Simulation summary

Q: What does DFT-r2SCAN give for Mg2IrAl (P63/mmc, #194)?
A: The λ at the reflectance dip is 660 nm and the R_min at the reflectivity dip is 39 %.

Task: estimate the r2SCAN+U result for wolframite-type nickel molybdate (P2/c, #13).
Answer: elastic tensor component C46 42.9 GPa

Q: What does DFT-r2SCAN give for Cs2TlCuF6 (Fm-3m)?
A: The formation energy relative to the convex hull is 26 meV atom⁻¹, the cohesive energy is 3.64 eV per atom, the crystal density is 5.86 g/cc and the ΔE_f with SOC is -2.356 eV per atom.

Task: estimate the DFT-HSE06 result for CsLa(CO3)2 (C2/c, #15).
Answer: calculated E_g^dir 6.08 eV and calculated band-gap energy (incl. SOC) 6.08 eV

Task: estimate the DFT-r2SCAN result for EuPtGe (P213, #198).
Answer: G-modulus 20.0 GPa, tensile modulus 55.5 GPa, Poisson's ratio (μ) 0.39, crystal density 10 g/cc, bulk modulus 83.8 GPa and elastic anisotropy (universal index) 0.86

Task: estimate the DFT-r2SCAN result for Pd3Cd (I4/mmm, #139).
Answer: electric field gradient (EFG) V_zz at cadmium nuclei 0.13 ×10²¹ V/m² and EFG asymmetry (Cd) 0.00

Task: estimate the DFT-HSE06 result for CaAcReO6 (P312, #149).
Answer: calculated band gap 3.4 eV

Q: What does r2SCAN+U give for CeB2O4F (Pbca, #61)?
A: The shortest B–O bond length is 1.32 Å and the shortest Ce–F bond length is 2.34 Å.

Q: What does r2SCAN+rVV10 give for C10H18MnN2O8 (P21/c, #14)?
A: The CBM effective mass is 7.20 m0.

Task: estimate the DFT-r2SCAN result for BaBiO(BO3) (C2/m).
Answer: formation energy relative to the convex hull 16 meV atom⁻¹, cohesive energy 5.51 eV per atom, crystal density 6.38 g/cc and ΔE_f with SOC -2.330 eV per atom

Q: What does DFT-r2SCAN give for Mg2IrCu (Fm-3m, #225)?
A: The unscreened free-electron (Drude) plasma energy is 6.34 eV, the lowest plasmon energy is 15.05 eV, the Q_LSP (−ε′/ε″) at 633 nm is 0.84, the solar absorptance of an opaque sample is 28 %, the daylight transmission at 10 nm thickness is 32 % and the absorptive part ε_2 of the interband dielectric function averaged from 800 to 2500 nm is 38.

Q: What does DFT-r2SCAN give for Zr6VBi2 (P-62m, #189)?
A: The absolute value of eQV_zz/h at the bismuth nucleus is 44.7 MHz and the highest pure quadrupole resonance frequency of bismuth is 7.31 MHz.

Task: estimate the DFT-r2SCAN result for PdCu5Zn2 (Pbam).
Answer: imaginary part of the interband dielectric function at 0.5 eV 157, imaginary part of the interband dielectric function at 0.75 eV 52, imaginary part of the interband dielectric function at 1 eV 27, imaginary part of the interband dielectric function at 1.25 eV 17, imaginary part of the interband dielectric function at 1.5 eV 13 and imaginary part of the interband dielectric function at 2 eV 9.9

Task: estimate the DFT-r2SCAN result for NbCoNiZn (F-43m, #216).
Answer: imaginary part of the interband dielectric function at 3 eV 27 and imaginary part of the interband dielectric function at 5 eV 7.7

Task: estimate the r2SCAN+rVV10 result for Sr8P5Te (I-4, #82).
Answer: plasma frequency 1.45 eV, Fermi velocity v_F (rms) 2.01 ×10⁵ m/s, electrical resistivity times electron MFP 51.5 ×10⁻¹⁶ Ω m², plasma frequency along the direction where it is lowest 1.44 eV, max. plasma freq. 1.48 eV and resistivity scaling figure of merit ρλ for the best axis 49.2 ×10⁻¹⁶ Ω m²

Task: estimate the r2SCAN+rVV10 result for RbNa2PS4 (P-421c).
Answer: shortest P–S bond length 2.05 Å, shortest Na–S bond length 2.82 Å and shortest Rb–S bond length 3.34 Å